Compound & Theory & Remark & Result \\
\hline
Mo2C on SiGe(110) & r2SCAN with HSE06 band edges & this method failed its lab check & electron barrier 0.65 eV; hole barrier 0.38 eV \\
Nb₆C₅/β-Ga₂O₃(100) Schottky junction & r2SCAN with HSE06 band edges & this method failed its lab check & electron barrier 0.20 eV; hole barrier 3.99 eV \\
crystalline Ta₃WN₄ deposited on a-Al₂O₃, with 7 interfacial O atoms per nm² & DFT (r2SCAN) & a learned potential made the glass & work function of the parted electrode 6.260 eV \\
Fm-3m GeTe(100) on Fd-3m MgRh2O4(100) & r2SCAN+rVV10 with HSE06 band edges & - & valence offset (film less substrate) 1.44 eV; conduction offset (film less substrate) -1.40 eV \\